Simulation summary

compound	theory	remark	nearest surface Mo distance from adsorbate C [Å]	nearest surface Mo distance from adsorbate I [Å]	max. Al-C bond length (adsorbate) [Å]	Al-I bond length of the adsorbed species [Å]
Al(CH3)3I adsorbed on Mo(321)	rev-vdW-DF2	some starts fell apart, so it may be short-lived	2.59	2.85	2.02	2.94